First-principles data

According to HSE06, a (112̄0)-oriented surface of SnGe₂SeTe₂ (space group P3m1, trigonal) (film 6.4 angstroms in thickness) (remark: doubtful: the cell's symmetry or starting geometry may have kept it from a lower structure) has an E_vac − E_VBM of 5.13 eV.
At the PBEsol level, a (0 0 1)-oriented surface of lithium nitride hydride (space group I4₁/a, tetragonal) (film 7.4 angstroms in thickness) shows an E_vac − E_VBM of 2.45 eV.
According to PBE0@PBE, the (001) surface of La2CdSnO6 (space group P21/c) (6.0 Å film) has an E_vac − E_VBM of 6.94 eV.
At the r2SCAN level, a (112̄0)-oriented surface of InGaN₂ (space group R3̄m, rhombohedral) (film 9.4 angstroms in thickness) shows an E_vac − E_VBM of 4.81 eV.
According to HSE06@PBE, a (112̄0)-oriented surface of lithium gallium disulfide (space group R3m, rhombohedral) (film 3.6 angstroms in thickness) has an E_vac − E_VBM of 7.26 eV.
At the LDA level, a (112̄0)-oriented surface of GaAlO₃ (space group R3̄, rhombohedral) (film 9.8 angstroms in thickness) shows an E_vac − E_VBM of 7.40 eV.
According to TPSS, the (100) surface of ZnCl2 (space group Pna21) (6.4 Å film) has an E_vac − E_VBM of 7.49 eV.
At the HSE06@PBE level, a sheet of PbSnCl4 shows an E_vac − E_VBM of 7.45 eV.
At the PBEsol level, the (11-20) surface of Sn2GeSi (space group P3m1) (8.6 Å film, hydrogen-capped) shows an E_vac − E_VBM of 4.57 eV.
At the PBEsol level, a (112̄0)-oriented surface of InAlN₂ (space group P3m1, trigonal) (film 6.6 angstroms in thickness) shows an E_vac − E_VBM of 5.50 eV.
According to PBE, a (112̄0)-oriented surface of Co₂PBr (space group P6̄m2, hexagonal) (film 4.9 angstroms in thickness) has an E_vac − E_VBM of 5.24 eV.
In the lab, AlAs (F-43m) shows an ionisation energy of 6 eV. According to HSE03, the (10-10) surface of wurtzite AlAs (space group P63mc) (3.5 Å film) has an E_vac − E_VBM of 6.00 eV.
According to r²SCAN+rVV10, a (112̄0)-oriented surface of GaAl₂Sb₃ (space group P3m1, trigonal) (film 6.5 angstroms in thickness) has an E_vac − E_VBM of 5.01 eV.
According to PBE0@PBE, a (112̄0)-oriented surface of PbSnSeTe (space group R3m, rhombohedral) (film 4.5 angstroms in thickness) has an E_vac − E_VBM of 5.42 eV.
At the TPSS level, a nanosheet of boron nitride (space group Fmm2, orthorhombic) (5 monolayers) shows an E_vac − E_VBM of 5.83 eV.
According to PW91, a nanosheet of In₂TeSe (space group R3m, rhombohedral) (3 monolayers) (remark: doubtful) has an E_vac − E_VBM of 4.89 eV.
According to PBEsol, a (0 1 0)-oriented surface of BaAg₂HfO₄ (space group C2/m, monoclinic) (film 8.5 angstroms in thickness) has an E_vac − E_VBM of 4.48 eV.
At the r2SCAN level, a (111) film of SrH2 (about 10 Å thick, with Cl for the outermost H) shows an E_vac − E_VBM of 6.74 eV.
At the PBE level, a (1 0 0)-oriented surface of In₂AlSb₃ (space group I4̄m2, tetragonal) (film 4.6 angstroms in thickness) shows an E_vac − E_VBM of 4.85 eV.
At the PBE level, a (112̄0)-oriented surface of Ga₂AsSb (space group R3m, rhombohedral) (film 6.3 angstroms in thickness) shows an E_vac − E_VBM of 4.77 eV.
According to PBEsol, a (1 0 0)-oriented surface of AgBiSCl₂ (space group Cmcm, orthorhombic) (film 4.0 angstroms in thickness) has an E_vac − E_VBM of 6.30 eV.
According to AM05, the (010) surface of MgCd2HgSe4 (space group Cm) (4.3 Å film) has an E_vac − E_VBM of 5.86 eV.
At the PBE0@PBE level, a (1 1 0)-oriented surface of rock-salt strontium monoselenide (film 11.0 angstroms in thickness) shows an E_vac − E_VBM of 5.04 eV.
According to HSE06, a neutral Bi monovacancy in a sheet of BiInBr₆ (+2.4% in-plane biaxial strain, 32-atom supercell) has an E_vac − E_VBM of 7.79 eV.
According to HSE06@PBE, a (0 0 1)-oriented surface of clinopyroxene magnesium metagermanate (film 10.3 angstroms in thickness) has an E_vac − E_VBM of 8.00 eV.
At the PBE+D3 level, a nanosheet of BiSbTe₃ (space group P2/m, monoclinic) (2 monolayers) shows an E_vac − E_VBM of 4.72 eV.
According to PBE+D3(BJ), a (1 0 0)-oriented surface of Ga₂Al₃P₂As₃ (space group Imm2, orthorhombic) (film 8.0 angstroms in thickness) has an E_vac − E_VBM of 5.35 eV.
At the r2SCAN level, a (0 1 0)-oriented surface of Ge₅STe₄ (space group Cm, monoclinic) (film 4.1 angstroms in thickness) shows an E_vac − E_VBM of 4.59 eV.
At the PBEsol+D3(BJ) level, the (100) surface of Ga2AlAs3 (space group Imm2) (10.2 Å film) shows an E_vac − E_VBM of 5.10 eV.
According to AM05, a (112̄0)-oriented surface of SrZn₂Sb₂ (space group P3̄m1, trigonal) (film 4.5 angstroms in thickness) has an E_vac − E_VBM of 4.06 eV.
In experiments on MgO (Fm-3m), the ionisation energy is 6.7 eV (MIES). According to HSE06@PBE, a (112̄0)-oriented surface of h-magnesium monoxide (space group P6₃/mmc, hexagonal) (film 5.2 angstroms in thickness) has an E_vac − E_VBM of 6.63 eV.
At the PBEsol level, a (112̄0)-oriented surface of B₂NP (space group P3m1, trigonal) (film 7.2 angstroms in thickness) shows an E_vac − E_VBM of 4.92 eV.